crystal & case & method & remark & result \\
\hline
solid Cd(diglyme)(hfac)2 & P$\bar{1}$ phase, molecular solid, 4 formula units in each primitive cell & rev-vdW-DF2 & - & density 1.908 g/cm³; lowest optical phonon wavenumber at Γ 13 cm-1 \\
an O vacancy with added N near the interface of amorphous HfO2 on amorphous Al2O3 & 0.1 Å into the amorphous Al2O3 from interface 1 & TASK & one site in one model; one charge is only metastable; the glass itself may hold the carrier; the defect moves or rebonds away from this site; a nearby site is lower; a lower state of another sort isn't counted; includes a wider rearrangement of the stack; an unsure charge correction; its depth differs with its charge; the same calculation in HSE06 missed its lab check & transition level above valence band of amorphous HfO2 (+5/+4) -0.11 eV \\